DFT results

[r2SCAN] ordered Hf0.2Zr0.8 (No. 71): lowest optical phonon frequency at Γ (imaginary shown as negative) = 70.99 cm^-1